| Compound | Symmetry | System | Method | Remark | Result |
|---|---|---|---|---|---|
| A-La2O3 | - | point defect V_{O}, on O bonded to 6 La at 2.73 Å on average, magnetization 1 μB per cell at charge +1 and 0 μB per cell at charge 0 | DD-r2SCAN | such values missed their lab check | FWHM at 0 K of the luminescence from electron capture by a centre of charge +1 0.40 eV |
| zinc-blende BP | F-43m | Ge on B's site, charge +1, no free-carrier scattering, 1e20 defects/cm³ | PBEsol (partly with r2SCAN force constants) + T-matrix and Boltzmann transport | the same calculation in r2SCAN missed its lab check on dopants that give free carriers; from a small supercell, whose images affect the defect strongly | mean inverse phonon lifetime at 1.5 THz from the defect mass difference alone 0.17 ns⁻¹; mean inverse phonon lifetime at 2 THz from the defect mass difference alone 0.61 ns⁻¹; mean inverse phonon lifetime at 3 THz from the defect mass difference alone 4.6 ns⁻¹; mean inverse phonon lifetime at 4 THz from the defect mass difference alone 31 ns⁻¹; mean inverse phonon lifetime at 6 THz from the defect mass difference alone 180 ns⁻¹; mean inverse phonon lifetime at 8 THz from the defect mass difference alone 74 ns⁻¹ |
| AbC/AcB structure of antiparallel (AP) bilayer HfS2 | - | site order: bottom to top, uppercase = anion | HSE06 on r2SCAN+rVV10 geometries | not checked against measurements | atom-averaged electrostatic potential of the upper layer minus that of the lower layer 18.2 mV |
| InP | - | point defect Mg_{In}, -1 charge state, 1 × 10²⁰ defects per cm³, at 300 K within the relaxation time approximation, excluding scattering by free carriers | HSE06 (partly with r2SCAN force constants) + T-matrix and Boltzmann transport | the same calculation in r2SCAN missed its lab check on dopants that give free carriers; the defect's scattering is probably a little low; the change in the bonds probably reaches beyond the atoms calculated | frequency below which phonons contribute 50% of κL 1.3 THz; phonon mean free path at 50% cumulative thermal conductivity 570 nm |
| SiCl3I adsorbed on Si-terminated HfSi(210) (axes b < c < a) | - | - | detailed balance with unit sticking on optB88-vdW//rev-vdW-DF2 | the same calculation in rev-vdW-DF2 missed its lab check on binding energies; an adsorbate has partly split | log10 of the thermal desorption rate constant k_des in s⁻¹ at 200 °C -6.6; log10 of the thermal desorption rate constant k_des in s⁻¹ at 300 °C -2.6; log10 of the thermal desorption rate constant k_des in s⁻¹ at 400 °C 0.2 |
| Mn at the Σ9 (221)[1-10] symmetric tilt grain boundary in fcc Ir | - | substituting for Ir, 1.13 solute atoms per nm² | DFT (LDA) | - | magnetic moment at the Mn solute site 2.42 μB |
| Ge(100)-p(2×2) + 6.3 Cl/nm², adsorbed on the bare buckled-dimer surface | - | reaction HCl(g) → Cl(surface) + 1/2 H2(g), surface unit cell of 1.28 nm² | RPBE//r2SCAN+rVV10 | r2SCAN+rVV10 missed its lab check on metals | coverage-averaged reaction energy, 0 → this coverage -0.83 eV |
| amorphous SiO2 with 4.1 OH per nm² | - | reaction WF6 → WF5* + F* (opening one of the surface's Si-O bonds), 1.45 nm² cell, gas at 10 Pa | transition-state theory on r2SCAN+rVV10 | this method missed its lab check on sticking probabilities; one patch of a glass that a learned potential made; the product can fall back, so it assumes a further step that takes 1 s; the slab has a lower form; with estimated vibrations | log10 of the net rate per site in s⁻¹ at 150 °C, ignoring competing reactions -4.5; log10 of the net rate per site in s⁻¹ at 250 °C, ignoring competing reactions -4.1; log10 of the net rate per site in s⁻¹ at 350 °C, ignoring competing reactions -5.4; log10 of the net rate per site in s⁻¹ at 450 °C, ignoring competing reactions -6.6 |
| amorphous Si3N4 with 4.3×10¹⁴ cm⁻² NH2 and 4.3×10¹⁴ cm⁻² NH | - | RuO4 adsorbed on a full inhibitor layer of benzenethiol (bound by PhSH + NH2* → C6H5S* + NH3; 3.4 per nm²), 1.16 nm² supercell, gas pressure 10 Pa | transition-state theory on HSE06-D3(BJ)//r2SCAN+rVV10 | not checked against measurements; one patch of a glass that a learned potential made; the slab has a lower form; with estimated vibrations | log10 θeq of the intact molecule at 250 °C, neglecting reactions -8.7 |
| reaction Ni(dmap)* + H* → Ni* + Hdmap* on Ni-terminated δ-Ni2Si(100) (axes b < a < c) | - | Hdmap: 1-dimethylamino-2-propanol, dmap: 1-dimethylamino-2-propoxide | r2SCAN+rVV10//rev-vdW-DF2 | the same calculation in rev-vdW-DF2 missed its lab check; the saddle is only one stage's, and another may be higher; DFT didn't follow the whole path | Ea relative to separately adsorbed reactants 1.34 eV |
| wurtzite Ga0.75Sc0.25N alloyed with B at 2.08% of the cation sites | - | fully relaxed, single Ga35Sc12BN48 SQS | DFT-r2SCAN | not checked against measurements | thickness-extensional coupling factor squared, k_t² 6.3 % |
| AlAs | - | arsenic vacancies, +3 charge state, 1 × 10²⁰ defects per cm³, at 300 K within the relaxation time approximation, excluding scattering by free carriers | r2SCAN + T-matrix and Boltzmann transport | this method missed its lab check on dopants that give free carriers; the defect's scattering is probably a little low; a lower structure may have been missed; this charge state may not be the stable one | frequency below which phonons contribute 50% of κL 1.3 THz; phonon mean free path at 50% cumulative thermal conductivity 310 nm |